Simulation summary

At the transition-state theory on r2SCAN+rVV10 level, RuO4 adsorbed on a full inhibitor layer of aniline (bound by aniline → C6H6N* + ½ H2; 1.9 per nm²), less one molecule per cell, on bare ruthenium(0001) (1.57 nm² supercell, gas pressure 10 Pa) (remark: not checked against measurements; with estimated vibrations) shows a log10 of the equilibrium fractional coverage by the intact molecule, ignoring reactions (250 °C) of 0.0. At the RPBE level, the P interstitial (P_i) in vanadium disilicide (VSi2) in P6_222 (remark: not checked against measurements) shows a formation energy relative to that of P's most stable site (extreme V-rich limit, where a native defect costs no energy) of 4.68 eV, a formation energy relative to that of P's most stable site (extreme Si-rich limit, where a native defect costs no energy) of 3.06 eV and a formation energy relative to that of P's most stable site (chemical potentials midway between their two extremes) of 3.87 eV. According to r2SCAN+rVV10, α-PbO2-phase TiO2 with 1 Ba on the Ti sublattice and 2 F on the O sublattice per 16-f.u. supercell (most stable configuration found, fully relaxed cell, P1 symmetry) (remark: not checked against measurements; the α-PbO2-type cell is partly reconstructed; the α-PbO2-type cell's phonons weren't tested) has a shortest lattice constant of 4.735 Å, a middle lattice constant of 5.112 Å, a longest lattice constant of 5.439 Å, a volume per formula unit of 32.83 Å³ and a largest displacement from an ideal site of 1.23 Å. At the r2SCAN+rVV10//rev-vdW-DF2 level, the surface step AlI2* + CuCl* → AlClI2* + Cu* on the aluminum-terminated (001) face of θ-CuAl2 (remark: the same calculation in rev-vdW-DF2 missed its lab check) shows an activation barrier from the separately adsorbed reactants of 0.29 eV. At the HSE06 ΔSCF on r2SCAN geometries level, an O atom (neighbours Ga at 1.86 Å (which has 4 O), Ga at 1.87 Å (4 O), Zn at 1.97 Å (4 O); 2.23 Å from the defect) at an O vacancy (charge +2; the missing O was bonded to 2 Ga and 1 Zn; nearest metals Ga at 2.0 Å, Zn at 2.4 Å, Ga at 2.9 Å, Ga at 3.0 Å and Ga at 3.1 Å) in amorphous gallium-zinc oxide (5:1 Ga:Zn) (remark: not checked against measurements; a learned potential made the glass; includes a lasting rearrangement of the glass; without the cell's charged background, about 0.2 eV higher per unit of positive charge) shows a core-level O 1s binding-energy shift (relative to its element's mean in the defect-free film) of 0.50 eV. At the LAK on r2SCAN geometries level, an O atom (bonded to 3 In; 3.11 Å from the defect) at an O vacancy (charge 0; the missing O was bonded to 2 In and 2 Ga; nearest metals Ga at 1.7 Å, In at 1.8 Å, In at 2.4 Å, Ga at 2.5 Å and In at 3.3 Å) in amorphous InGaZnO4 of low density (5.53 g/cm³) (remark: such values missed their lab check; a learned potential made the glass) shows a quadrupole coupling C_Q of ¹⁷O of 3.99 MHz. According to r2SCAN on r2SCAN+rVV10 geometries, one triplet O2 molecule in amorphous SiO2 (low density) (in the ring of 9 Si and 9 O atoms forming one cell's bottleneck, centred 2.63 Å from the nearest atom of the undisturbed network, closest approach 2.74 Å (O to O)) (remark: not checked against measurements; the glass is a bond-switching model; the search can miss sites where the gas takes an electron or reacts) has a barrier to permeation (highest point of the easiest path through the glass, relative to the free gas) of 0.05 eV and a barrier to diffusion (highest point of the easiest path through the glass, relative to the lowest site) of 0.14 eV. At the r2SCAN-D4//ωB97X-D3(BJ) level, the gas-phase dissociative electron attachment e⁻ + Zr(OMe)4 → Zr(OMe)3⁻ + OCH3 (remark: not checked against measurements) shows a thermochemical threshold energy at 0 K of 4.43 eV.